Simulation summary

transition-state theory on r2SCAN+rVV10 gives the reaction MoOF4 → MoOF3* + F* at a full inhibitor layer of acetylacetone (enol) (bound by Hacac + OH* → C5H7O2* + H2O; 3.6 per nm²), less one molecule per cell, on a-Al2O3 (7.2 OH/nm²) (10 Pa gas pressure, 1.11 nm² cell) (remark: not checked against measurements; from a constrained structure, not a true saddle; one patch of a glass that a learned potential made; the slab has a lower form; the true top may be higher; with estimated vibrations) a log10 of the prefactor of the reaction from the adsorbed state in s⁻¹ (400 °C) of 13.2 and a log10 of the rate constant of the reaction from the adsorbed state in s⁻¹ (400 °C) of 10.8. rev-vdW-DF2 predicts that stepped Ir(211) with one Ir atom at a depth of 4.6 Å replaced by Mo (remark: this method missed its lab check on pure metals) has a substitution energy (Mo taken from solid Mo, Ir returned to solid Ir) of -1.12 eV. transition-state theory on rev-vdW-DF2//r2SCAN+rVV10 gives SiH4 adsorbed on amorphous Si2N2O surface model with NH2, OH and NH groups at respective areal densities of 1.7, 3.4 and 3.4 nm⁻² (1.18 nm² of surface per supercell) (remark: not checked against measurements; one patch of a glass that a learned potential made; the slab has a lower form) a Arrhenius activation energy of molecular desorption (250 °C) of 0.13 eV, a log10 of the rate constant of molecular desorption in s⁻¹ (150 °C) of 12.7 and a log10 of the rate constant of molecular desorption in s⁻¹ (250 °C) of 13.0. rev-vdW-DF2 predicts that Ti(NMe2)4 adsorbed on bare Co(0001) (not dissociated, surface concentration 0.68E14 cm-2) has a shortest bond from adsorbate Ti to surface Co of 2.72 Å.